Simulation summary

[rev-vdW-DF2] Ru(Me-amd)2(CO)2 adsorbed on Ru(10-15) precovered with 23.6 B per nm², 1.69 nm² cell, Me-amd: N,N'-dimethylacetamidinate (remark: this method missed its lab check on clean surfaces; an adsorbed state may be short-lived; the search may have missed a lower arrangement of the layer; the clean surface was searched harder than the layer; it binds differently on the clean surface): shift in adsorption energy vs. the clean surface (positive if weaker) = 2.15 eV
[rev-vdW-DF2] H2O adsorbed on Mo(321) precovered with 10.8 F per nm², 1.11 nm² cell (remark: this method missed its lab check on clean surfaces; it binds differently on the clean surface): shift in adsorption energy vs. the clean surface (positive if weaker) = 0.41 eV